First-principles data

Compound  Symmetry  System  Functional  Remark  Formation energy E_f [eV]
Ba2Au2Al6Si3  I4mm, #107  neutral Si vacancy defect (site 2 of 3), 26-atom supercell, referenced to the pure elements  PET-OMAD-S (machine-learned potential)  -  1.25
Mo4S7Te  Cm  neutral S vacancy (site 4 of 7), 24-atom cell, from the pure elements  MS-B86bl  doubtful: it includes the strain energy of another functional's geometry  2.56
In2Al5As5Sb2  Cm, #8  neutral Sb vacancy defect (site 2 of 2), 42-atom supercell, referenced to the pure elements  TM  doubtful: it includes the strain energy of another functional's geometry  3.14
Ta2CrPd9  P4/mmm, #123  neutral Pd vacancy defect (site 1 of 4), 24-atom supercell, referenced to the pure elements  r2SCAN  -  2.11
Fe5Pt2Ni  Pbam, #55  neutral Ni vacancy defect, 32-atom supercell, referenced to the pure elements  SevenNet-0 (machine-learned potential)  doubtful: it relaxed to a cell whose proportions differ from the given one's by over 8%  0.76
KMgAgS2  P2/c, #13  neutral S vacancy defect, 40-atom supercell, referenced to the pure elements  HSE06  -  3.03
T2-Ta5B2Si  I4/mcm, #140  neutral B self-interstitial, 32-atom supercell, referenced to the pure elements  PET-MAD-S 1.6 (machine-learned potential)  -  1.56
Y6Ge2SbSe3  P-1, #2  neutral Sb antisite on the Se site (site 1 of 2), 36-atom supercell, referenced to the pure elements  PET-MAD-S 1.6 (machine-learned potential)  -  1.74
La2Sc2Bi2P  I4/mmm, #139  neutral P antisite on the Bi site, 35-atom supercell, referenced to the pure elements  PBEsol  -  0.10
Ti3NbPt12  P4/mmm, #123  neutral Ti vacancy defect (site 1 of 2), 32-atom supercell, referenced to the pure elements  AM05  doubtful: it includes the strain energy of another functional's geometry  3.49
Pt2Pd4B  Fddd, #70  neutral Pd vacancy defect, 28-atom supercell, referenced to the pure elements  PET-OMat-S (machine-learned potential)  -  1.26
YAg4Al8  C2/m, #12  neutral Al vacancy defect (12-fold site), 26-atom supercell, referenced to the pure elements  vdW-DF3-opt1  doubtful: it includes the strain energy of another functional's geometry  0.04